Calculated properties

1. ordered Hg0.5Zn0.5Te (space group R3m): PBE V/N 32.9 Å³ per atom
2. Rh3Ag (space group P4/mmm): MACE-MPA-0 (machine-learned potential) stiffness matrix element C44 77.93 GPa, Hill-averaged Poisson ratio 0.307, longitudinal sound velocity vl (polycrystalline) 4.849 km/s, polycrystalline shear wave velocity 2.561 km/s, Debye characteristic temperature from elastic data 345.3 K